Calculations on substitutional fluorine on the carbon site in 4H-silicon carbide (4H polytype, hexagonal (h) C site, neutral, 1 unpaired electron, F relaxed off the site) with DFT (r2SCAN) yield an interatomic distance between F and the closest of the silicon atoms neighboring it or its unrelaxed position of 1.66 angstrom, a 2nd shortest F–Si distance, counting neighbors of F and of its unrelaxed position of 2.24 angstrom and a F···Si contact distance for the 3rd to 4th closest of the Si atoms adjacent to F or to its site before relaxation of 2.44 angstrom.